Computed values

Crystal & System & Theory & Mean Bader charge of Ba [e] & Mean Bader charge of Hf [e] & Mean Bader charge of O [e] \\
\hline
polar orthorhombic (Pca21) HfO$_2$ with Ba on 6.25% of the cation sites and compensating vacancies on 3.12% of the O sites & clamped to the polar phase's (111) plane at -2% biaxial strain, in its own lowest orientation, one quasi-random Hf30Ba2O62 cell & r2SCAN+rVV10 & 1.52 & 2.71 & -1.36 \\